Simulation summary

When MoI₂(a) → MoI(a) + I(a) on the Mo(110) facet is calculated with harmonic transition-state theory on optB88-vdW//rev-vdW-DF2 (remark: the same calculation in rev-vdW-DF2 missed its lab check on barriers), the log10 of the backward rate constant in s⁻¹ (300 °C, per site at unit coverages) is 8.0. We ran harmonic transition-state theory on optB88-vdW//rev-vdW-DF2 on the dissociation step H₂(a) → 2 H(a) over Rh(111) with an acac surface density of 1.3 nm⁻² (1.57 nm² cell, acac: acetylacetonate) (remark: the same calculation in rev-vdW-DF2 missed its lab check on clean surfaces' barriers) and found that its log10 of the backward rate constant in s⁻¹ (300 °C, per site at unit coverages) is 9.0 and its log10 of the reaction probability per collision from the gas (300 °C, if the layer doesn't block it) is 0.0.